At the harmonic transition-state theory on rev-vdW-DF2 level, the reaction H2* + Cl* → HCl* + H* on Si-terminated tetragonal MoSi2(112) precovered with 8.1 Cl per nm² (1.24 nm² cell) (remark: this method missed its lab check on clean surfaces' barriers; the surface itself rearranges; the layer rearranges into a lower form than its reference; the layer has a lower arrangement that the search missed; may include a further rebuilding of the surface) shows a log10 of the forward rate constant in s⁻¹ at 200 °C, per site at unit coverages of -3.2, a log10 of the forward rate constant in s⁻¹ at 300 °C, per site at unit coverages of -1.0, a log10 of the forward rate constant in s⁻¹ at 400 °C, per site at unit coverages of 0.6 and a log₁₀(k_−1/s⁻¹), reverse step, per site with θ = 1 for each reacting adsorbate, T = 300 °C of -0.3.

At the r2SCAN+rVV10 level, rock salt-type GaN:Mg,W (25% Mg, 8.33% W, relative to all cations) (relaxed lattice parameters and positions (zero stress), one Ga32Mg12W4N48 SQS, no configurational averaging) shows an average effective coordination number of Ga of 5.7, a d_mean(Ga), bond length of 2.104 Å, an average effective coordination number of Mg of 5.9, a d_mean(Mg), bond length of 2.185 Å, an average effective coordination number of W of 4.9 and a d_mean(W), bond length of 1.985 Å.

At the PBEsol + non-self-consistent spin-orbit coupling on rescaled r2SCAN geometries level, a free-standing 0.42 nm thick (110) film of OsSi in Pm-3m (2 atomic layers, 300 K, current along [001]) (remark: not checked against measurements) shows a G_ball/W of 4.32 G₀/nm, a ballistic conductance per unit cross-sectional area of 0.805 ×10¹⁵ S/m², a ballistic conductance per unit area normalised by its bulk value of 2.27 and a ratio of electrical conductivity to that of the bulk for a common constant relaxation time of 0.908.

According to r2SCAN-D4/SMD//B3LYP-D4, the aqueous reaction S(O)2(OH)(OOH) + H15FOSi10 (SMILES O[Si]1(F)[SiH]2[SiH2][SiH]3[SiH2][SiH]([SiH2]2)[SiH2][SiH]1[SiH2]3) → H2SO4 + H15FO2Si10 (SMILES O[Si]1(F)O[SiH]2[SiH2][SiH]3[SiH2][SiH]([SiH2]2)[SiH2][SiH]1[SiH2]3) (undissociated solutes at 1 mol L⁻¹ in pure water, no explicit solvent molecules) (remark: checked against only a few measurements) has a reaction Gibbs energy ΔrG at 25 °C of -522.8 kJ/mol.

At the DD-RSH-CAM level, Rh on Al's site in rhombohedral LaAlO3 in R-3c (remark: a charge may not be stable) shows a minimum stable charge q_min of -2 e.

At the r2SCAN with HSE06 band edges level, a substitutional Co impurity at the Ga site in Ga7AlAs8 in F-43m, No. 216 (ordered alloy, Wyckoff position 4a, coordinated by 4 As at an average distance of 2.46 Å) (remark: spin-orbit coupling matters here, and is left out; less sure for a partly filled d or f shell; this method missed its lab check) shows an acceptor ionization energy (0/-) of 0.22 eV and a charge-state transition level (0/-) under the CBM of 1.26 eV.

According to DFT (r2SCAN), an In atom (bonded to 6 O; to 5 O without the defect; 2.80 Å from the defect) at interstitial H (charge -1; as a hydroxyl; nearest metals Ga at 2.4 Å, Ga at 2.5 Å, Ga at 2.6 Å, Ga at 2.6 Å and In at 2.8 Å) in amorphous In-Ga oxide (In:Ga = 1:2) (remark: such values missed their lab check, which had only other elements; a learned potential made the glass; metals trap two of the electrons, and in HSE06 such forms are almost never as stable as charge +1; includes a lasting rearrangement of the glass; the sign means little, as η is near 1) has an indium-115 quadrupolar coupling C_Q of -234 MHz and an asymmetry ηQ of the quadrupole coupling tensor of 0.98.

At the DFT (r2SCAN) level, a substitutional C impurity at the O site adjacent to a substitutional C impurity at the O site in corundum (alumina) (charge +1, C1 symmetry, atom: one of the defect's two C, with 1 C and 3 Al as neighbours) shows an on-site IFC along the stiffest principal axis (rest of the lattice fixed) of 53.2 eV/Å², an intermediate principal value of the onsite force-constant tensor Φii (all other atoms clamped) of 17.4 eV/Å² and a smallest eigenvalue of the on-site force-constant matrix with all other atoms held fixed of 12.9 eV/Å².

At the r2SCAN+rVV10 with HSE06 band edges level, vanadium (V, which isn't a vacancy) on Zn's site in MgZnSe2 in P-4m2 (an ordered alloy) (remark: this method missed its lab check) shows a maximum stable charge state of 1 e and a minimum stable charge q_min of 0.00 e.

According to r2SCAN+rVV10+SOC, Cr replacing one W atom in an isolated Janus WSSe monolayer of 2H type (remark: such values missed their lab check) has a charge-state transition level (-/2-) referenced to the VBM of 2.33 eV, a charge-state transition level (-/2-) under the CBM of -0.76 eV and a (-1/-2) charge transition level relative to the vacuum level of -3.09 eV.

According to LAK on r2SCAN geometries, an O atom (bonded to 2 In and 2 Ga; 3.66 Å from the defect) at an O vacancy with one H 3.6 Å away (charge -1; as H on metal; the missing O was bonded to 3 In; the metals nearest to the vacant site are Ga at 1.7 Å, In at 1.7 Å, In at 2.3 Å, In at 3.1 Å and In at 3.1 Å) in amorphous In-Ga-Zn-O (In:Ga:Zn = 3:1:1) (remark: such values missed their lab check; a learned potential made the glass; it may ionize in a larger cell; metals trap two of the electrons, and in HSE06 such forms are almost never as stable as charge +1) has a C_Q (e²qQ/h) of ¹⁷O of -2.99 MHz.

According to r2SCAN on HSE06 geometries, a substitutional B impurity at the Ga site adjacent to a substitutional Fe impurity at the Ga site in hexagonal gallium nitride (spin-5/2 center with charge 0 and roughly C1 symmetry) has a sum of B atomic spin populations of 0.01 electrons, a sum of Fe atomic spin populations of 4.00 electrons, a sum of Ga atomic spin populations of 0.11 electrons and a sum of N atomic spin populations of 0.88 electrons.

According to DFT (PBEsol), the band of the torsion of OH bonded to Si (the lower in wavenumber of 2 such; one mode per cell) at the reacting site after the step O-SiMe3* + SiH2(NEt2)2 → O-SiH2(NEt2)* + SiMe3(NEt2) (earlier: SiMe3(NMe2) binds at O-H and loses NMe2 as HNMe2) on low-cristobalite SiO2(101) (single-silanol coverage: 4.9 nm⁻²) (in-plane cell area of 1.6 nm²) (remark: such values missed their lab check in r2SCAN+rVV10; the product may have lower forms) has a harmonic normal-mode frequency of 882 cm⁻¹.

According to r2SCAN+rVV10, the reaction La-O + H2 → La-H + H-O of one molecule with one La-O bond in amorphous La2Si2O7 (at one 2.43 Å bond picked as typical, with the attacked La bonded to 8 O, and the leaving O to 1 Si and 2 La at angles of 108° and 157° to the bond) (remark: this method missed its lab check on reaction energies; a learned potential made the glass; other bonds change too; the search is unsure in glasses with a metal; the attacked bond doesn't fully break) has a product-state energy with the free molecule plus empty glass as the zero of energy (negative = more stable) of 1.65 eV.

According to rev-vdW-DF2 on r2SCAN+rVV10 geometries, the reaction In-O + HCl → In-Cl + H-O of one molecule with one In-O bond in In2O3 glass (one In–O bond (2.33 Å, chosen for a low saddle-point energy), In under attack 6-fold coordinated by O, leaving O 4-fold by In at 105°, 120° and 134° to the bond) (remark: the same calculation in r2SCAN+rVV10 missed its lab check on reaction energies; a learned potential made the glass; other bonds change too; the search is unsure in glasses with a metal; the molecule falls apart with no barrier; includes a lasting rearrangement of the glass) has a product-state energy with the free molecule plus empty glass as the zero of energy (negative = more stable) of 0.23 eV.

According to hybrid DFT (HSE06), interstitial H near the interface of HfO2 on In-terminated InP(001) (6.2 Å into the InP from interface 2, the lower cation-terminated (001) face of InP against HfO2, bonded to 1 P at charge +1, bonded to 1 In at charge -1) (remark: one site in one model; this method missed its lab check) has a 115In isotropic hyperfine interaction at the main spin-bearing atom, charge state 0 of 3791.0 MHz.

According to binary-encounter-Bethe (BEB) theory on Hartree-Fock orbitals with an ωB97M-V threshold, gaseous SiEt(OMe)2 (name: ethyldimethoxosilicon) (remark: this method missed its lab check) has a total electron-impact ionization cross section at the peak of 16.8 Å².

At the DFT (PBEsol) level, Re_6 on clean distorted-cubic TaN(100) (lowest-energy 3D or upright configuration) (remark: a soft, vacancy-free slab, unlike the real crystal) shows a minimum intra-cluster Re-Re bond length of 2.44 Å, a shortest interatomic distance to N in the surface of 2.05 Å, a net Bader charge of the cluster of -0.61 e, a net spin magnetization of the cluster by Hirshfeld partitioning of 0.0 μ_B and a binding energy of the cluster to the surface, relative to the free cluster in the same frozen geometry (positive if bound) of 17.65 eV.

According to hybrid DFT (HSE06), interstitial B in MgZn7Se8 in F-43m, No. 216 (chemically ordered alloy) has a minimum B–Zn interatomic distance in charge state +1 of 1.94 Å, a minimum B–Se interatomic distance in charge state 0 of 1.86 Å and a minimum B–Se interatomic distance in charge state -1 of 1.94 Å.

At the r2SCAN on r2SCAN+rVV10 geometries level, reacted SiH4 (split into SiH3 (on O) and H (on Ga)) on bare β-Ga2O3(010) (coverage 0.73 per nm²) (remark: the surface is metastable, as it has a lower form; other products may be lower) shows a ΔE_vac (adsorbate-covered minus adsorbate-free surface) of -0.18 eV.

According to ωB97X-D3(BJ), the post-reaction complex of the silylation In(CH3)3 + Si2Cl6 → In(SiCl3)(CH3)2 + SiCl3CH3 in the gas phase (multiplicity: singlet) has a length of the In–C bond that is cleaved in the reaction of 4.08 Å, a Mayer bond order (MBO) of the In–C bond cleaved during the reaction of 0.00, a scissile Si–Si bond distance of 4.48 Å, a Mayer bond order of the Si-Si bond cleaved in the reaction of 0.00, a distance between the In and Si atoms that become bonded in the reaction of 2.55 Å and a MBO of the In–Si bond that forms in the reaction of 0.87.

At the harmonic transition-state theory on optB88-vdW//rev-vdW-DF2 level, the reaction TiCpCl3* → TiCl3* + (Cp)* on Al-terminated γ-TiAl(110) precovered with 3.7 CH3CH(CH2)CH3 per nm² (in-plane cell area 1.37 nm²) (remark: the same calculation in rev-vdW-DF2 missed its lab check on clean surfaces' barriers; the surface itself rearranges; the layer rearranges into a higher form than its reference, and a lower one may exist; may include a further rebuilding of the surface; no saddle, and the path may rise further; may be too fast, as any rise to the separated fragments isn't counted) shows a log10(k1/s⁻¹), forward step, T = 200 °C of -6.2, a log10(k1/s⁻¹), forward step, T = 300 °C of -3.1, a log10(k1/s⁻¹), forward step, T = 400 °C of -0.9 and a decadic logarithm of the reactive sticking coefficient at 300 °C in the absence of blocking by the layer of -14.2.

At the DFT (r2SCAN) level, a freestanding 1.17 nm (111) film of HfN (hafnium nitride) in Fm-3m, No. 225 (9 atomic planes, both outermost planes Hf, [1-21] transport at 300 K) (remark: not checked against measurements; magnetic here, unlike the bulk, perhaps spuriously; functionals differ widely on its moments) shows a ballistic-limit G/W (chemical potential shift Δμ = -0.2 eV) of 8.54 G₀/nm, a ballistic-limit G/W (chemical potential shift Δμ = -0.1 eV) of 8.40 G₀/nm, a ballistic-limit G/W (chemical potential shift Δμ = +0.1 eV) of 8.51 G₀/nm and a ballistic-limit G/W (chemical potential shift Δμ = +0.2 eV) of 9.69 G₀/nm.

At the PBEsol ΔSCF on r2SCAN+rVV10 geometries level, a C atom (bonded to 2 O and C) of intact adsorbed tBuCOOH on OH-terminated m-ZrO2(-111) (4.5 bridging OH nm⁻²) (adsorption density 0.75 nm⁻²) (remark: its lab check passed, but had no case like this; at best metastable, as a reacted form is lower; less sure, as electrons probably drifted into a level that the hole pulls down) shows a binding energy Eb of the carbon 1s level with respect to the vacuum level of the surface without adsorbates (calibrated to one measured line) of 293.58 eV.